First-principles data

RhAl (CsCl prototype), Σ5 (310)[001] symmetric tilt GB, Ta on Rh site, solute replacing Rh at 1.3 Å from the GB plane, coverage of 1 atom per 0.84 nm² by r2SCAN (remark: not checked against measurements) => segregation energy from a substitutional site in bulk RhAl (negative if bound) -1.46 eV